| Compound | Space group | System | Theory | Remark | Result |
|---|---|---|---|---|---|
| α-cristobalite SiO2(101) with 4.9 single silanols per nm² | - | C atom (in a molecule with no bond to the surface; bonded to H, N and 2 C; one of 2 alike) of intact adsorbed SiH3(NiPr2), coverage 0.61 per nm² | r2SCAN ΔSCF on r2SCAN+rVV10 geometries | not checked against measurements | core-level C 1s binding-energy shift (relative to C bonded to H, N and 2 C in gaseous SiH3(NiPr2)) 0.04 eV; initial-state part of the C 1s shift (relative to C bonded to H, N and 2 C in gaseous SiH3(NiPr2)) 0.69 eV; final-state (screening) part of the C 1s shift (relative to C bonded to H, N and 2 C in gaseous SiH3(NiPr2)) -0.65 eV |
| bare TiN(100) | - | C atom (bonded to 3 H and C) of intact adsorbed acetic acid, coverage 0.86 per nm² | RPBE ΔSCF on r2SCAN+rVV10 geometries | not checked against measurements; the hole is probably overscreened in this small cell; a charge-transfer final state, so the main line may lie higher | C 1s binding energy shift with respect to C bound to 3 H and another C in gaseous AcOH (adsorbate-free surface's work function added) -2.16 eV |
| 0.25 ML O(hcp)/Ru(0001)-(2×2) | - | C atom (bonded to H, 2 C and Mg, and to Ru of the surface) of intact adsorbed MgCp2, adsorbate coverage of 0.99 per nm² | r2SCAN ΔSCF on r2SCAN+rVV10 geometries | not checked against measurements; partly dissociated, with a bond stretched by over 18% | core-level C 1s binding-energy shift (relative to C bonded to H, 2 C and Mg in gaseous MgCp2, after adding the adsorbate-free surface's work function) -0.89 eV; initial-state part of the C 1s shift (relative to C bonded to H, 2 C and Mg in gaseous MgCp2, after adding the adsorbate-free surface's work function) 1.49 eV; final-state (screening) part of the C 1s shift (relative to C bonded to H, 2 C and Mg in gaseous MgCp2, after adding the adsorbate-free surface's work function) -2.38 eV |
| NH2/H-terminated Si(100)-(2×1) (one of each per dimer, all NH2 on the same side of the dimer row) | - | C atom (in C3H9Si; bonded to 3 H and Si; one of 3 alike) of the adsorbed product of the step N-H* + SiMe3(NMe2) → N-SiMe3* + HNMe2, adsorbate coverage of 0.85 per nm² | HSE06 ΔSCF on r2SCAN+rVV10 geometries | not checked against measurements; the product may have lower forms | C 1s core-electron binding energy (CEBE) relative to that of C with 3 H and one Si as bonded neighbours in the free Me3SiNMe2 molecule -0.93 eV |
| hydroxyl-covered wurtzite-type ZnO(0001) bearing 5.6 bridge-bonded OH groups per square nanometer | - | C atom (in C2H5O3Zn; bonded to 2 H, O and C) of the adsorbed product of the step O-ZnEt* + O3 → O-Zn(CH2CH2-OOOH)* (earlier: ZnEt2 binds at O-H and loses Et as C2H6), adsorbate coverage of 0.92 per nm² | HSE06 ΔSCF on r2SCAN+rVV10 geometries | not checked against measurements; the slab has an unscreened polarization field; the product may have lower forms | core-level C 1s binding-energy shift (relative to C bonded to 3 H and C in gaseous ZnEt2) -0.53 eV |
| pristine (0001) facet of α-phase Al2O3 | - | C atom (bonded to 2 H, C and Al; C-C 1.54 Å, C-Al 1.99 Å) of intact adsorbed AlEt3, adsorbate coverage of 0.73 per nm² | r2SCAN ΔSCF on r2SCAN+rVV10 geometries | not checked against measurements; at best metastable, as a reacted form is lower | C 1s core-level shift vs. C bonded to 2 H, C and Al in gas-phase Al(C2H5)3 -0.72 eV; initial-state part of the C 1s shift (relative to C bonded to 2 H, C and Al in gaseous AlEt3) 0.15 eV; final-state (screening) part of the C 1s shift (relative to C bonded to 2 H, C and Al in gaseous AlEt3) -0.87 eV |
| bare Rh(111) | - | C atom (bonded to 2 O and C, and to Rh of the surface) of intact adsorbed CF3COOH, coverage 1.01 per nm² | PBEsol ΔSCF on r2SCAN+rVV10 geometries | not checked against measurements | C 1s binding energy shift with respect to C bound to 2 O and another C in gaseous CF3COOH (adsorbate-free surface's work function added) -4.50 eV |
| pristine tungsten (110) substrate | - | C atom (in C6H5S; bonded to H and 2 C, and to 2 W of the surface) of reacted PhSH (split into C6H5S (on W) and H (on W)), adsorbate coverage of 0.88 per nm² | PBEsol ΔSCF on r2SCAN+rVV10 geometries | not checked against measurements; other products may be lower | core-level C 1s binding-energy shift (relative to C bonded to H and 2 C in gaseous PhSH, 1.39 and 1.39 Å from its heavy neighbours, after adding the adsorbate-free surface's work function) -0.49 eV |
| pristine molybdenum (110) substrate | - | C atom (in C2H6N; bonded to 3 H and N; one of 2 alike) of the adsorbed product of the step Ta(NMe2)5 → Ta(NMe2)4* + NMe2*, adsorbate coverage of 0.89 per nm² | r2SCAN ΔSCF on r2SCAN+rVV10 geometries | not checked against measurements; the product may have lower forms | C 1s BE shift (adsorbate-free surface WF added, ref. C bonded to 3 H and N in PDMAT gas) -0.34 eV; initial-state part of the C 1s shift (relative to C bonded to 3 H and N in gaseous Ta(NMe2)5, after adding the adsorbate-free surface's work function) 1.95 eV; final-state (screening) part of the C 1s shift (relative to C bonded to 3 H and N in gaseous Ta(NMe2)5, after adding the adsorbate-free surface's work function) -2.29 eV |
| pristine copper (111) substrate | - | C atom (in C6H6N; bonded to H and 2 C, and to Cu of the surface) of the adsorbed product of the step aniline → NHPh* + H* (aniline dissociates at a bond to H), adsorbate coverage of 1.14 per nm² | RPBE ΔSCF on r2SCAN+rVV10 geometries | not checked against measurements; the product may have lower forms | C 1s core-level shift relative to C bonded to H and 2 C in gas-phase aniline (heavy-atom neighbors at 1.39 and 1.40 Å), with the work function of the adsorbate-free surface added -0.91 eV |
| hydroxylated monoclinic HfO2(-111) surface (2.3 terminal OH/nm², 2.3 bridging OH/nm²) | - | C atom (bonded to 3 H and C) of intact adsorbed MeCHO, adsorbate coverage of 0.76 per nm² | PBEsol ΔSCF on r2SCAN+rVV10 geometries | not checked against measurements; a bond of the surface opens | core-level C 1s binding-energy shift (relative to C bonded to 3 H and C in gaseous MeCHO) -1.90 eV |
| pristine RuAl (110) facet | - | C atom (bonded to 2 O and C, and to Ru of the surface) of intact adsorbed CF3COOH, adsorbate coverage of 1.00 per nm² | r2SCAN ΔSCF on r2SCAN+rVV10 geometries | not checked against measurements | C 1s binding energy shift with respect to C bound to 2 O and another C in gaseous CF3COOH (adsorbate-free surface's work function added) -4.70 eV; C 1s core-level shift in the initial-state approximation (referenced to C bonded to 2 O and C in gas-phase CF3COOH, with the pre-adsorption work function added) -0.58 eV; final-state contribution to the C 1s core-level shift relative to C bonded to 2 O and C in gas-phase CF3COOH after adding the work function of the adsorbate-free surface -4.12 eV |
| 4H-SiC with SiO2 films on its polar faces (model 2) | - | C atom (bonded to 4 Si at 1.81 to 1.99 Å; 1.8 Å from the defect's centre; 1.2 Å into the 4H-SiC from the interface at the Si face (0001) of 4H-SiC) at a Si dangling bond (backed by three C) (charge +1; 1.1 Å into the 4H-SiC from the interface at the Si face (0001) of 4H-SiC) in a stack | r2SCAN ΔSCF on HSE06 geometries | atoms' shifts narrowly missed their lab check; one small model of the interface | C 1s core-level shift (CLS) referenced to the same atom in the defect-free cell 0.96 eV |
| clean Si0.5Ge0.5(100)-p(2×2) with buckled dimers | - | C atom (bonded to 2 C and O) of intact adsorbed hexafluoroacetylacetone (enol), adsorbate coverage of 0.82 per nm² | r2SCAN ΔSCF on r2SCAN+rVV10 geometries | not checked against measurements; one random arrangement of the alloy; less sure, as electrons probably drifted into a level that the hole pulls down | change in carbon 1s binding energy from that of carbon bonded to O and 2 C in gaseous hexafluoroacetylacetone at heavy-atom distances of 1.23, 1.43 and 1.54 Å -2.97 eV; final-state (screening) part of the C 1s shift (relative to C bonded to O and 2 C in gaseous Hhfac, 1.23, 1.43 and 1.54 Å from its heavy neighbours) -2.14 eV |
| 4H-SiC | P63mc, No. 186 | C–P defect pair (C_i–P_Si), 4H polytype, charge -1, on the Si site with 4 C at 1.89 to 1.90 Å, atom: C with 1 C at 1.46 Å, 1 P at 1.62 Å and 2 Si at 1.93 to 2.08 Å, part of the defect | PBEsol ΔSCF on r2SCAN geometries | such values missed their lab check | ΔEB(C 1s) relative to the perfect-crystal C site average -1.39 eV |
| bare amorphous InGaZnO4 | - | C atom (in C2H6Al; bonded to 3 H and Al, and to Zn of the surface) of reacted AlMe3 (split into C2H6Al (on O and Zn) and CH3 (on In)), coverage 0.86 per nm² | PBEsol ΔSCF on r2SCAN+rVV10 geometries | not checked against measurements; one small patch, and a learned potential made the glass; other products may be lower | C 1s core-electron binding energy shift (ΔCEBE) relative to C attached to 3 H and Al in an isolated Al(CH3)3 molecule 0.50 eV |
| clean (001) face of TiSi2 in the C54 structure | - | C atom (bonded to 2 H and 2 C; one of 2 alike) of intact adsorbed BuSH, adsorbate coverage of 0.64 per nm² | r2SCAN ΔSCF on r2SCAN+rVV10 geometries | not checked against measurements; the thin slab distorts; the surface is metastable, as it has a lower form; the hole is probably overscreened in this small cell | core-level C 1s binding-energy shift (relative to C bonded to 2 H and 2 C in gaseous BuSH, 1.52 and 1.53 Å from its heavy neighbours, after adding the adsorbate-free surface's work function) -1.09 eV; final-state (screening) part of the C 1s shift (relative to C bonded to 2 H and 2 C in gaseous BuSH, 1.52 and 1.53 Å from its heavy neighbours, after adding the adsorbate-free surface's work function) -1.90 eV |
| bare Ir(111) | - | C atom (bonded to 3 H and N; one of 6 alike) of intact adsorbed HfCp(NMe2)3, coverage 0.98 per nm² | PBEsol ΔSCF on r2SCAN+rVV10 geometries | not checked against measurements | C 1s core-level shift (CLS) referenced to C with 3 H and one N as bonded neighbors in the free CpHf(NMe2)3 molecule, corrected by adding the work function of the adsorbate-free surface 0.14 eV |